{"compound": "NiSnSb2", "space_group": "R3m", "method": "DFT-LDA", "electronic DOS in a window of about ±0.2 eV centered on the Fermi energy [states/eV per atom]": 0.614, "mean carrier speed at the Fermi energy [10⁵ m/s]": 5.809}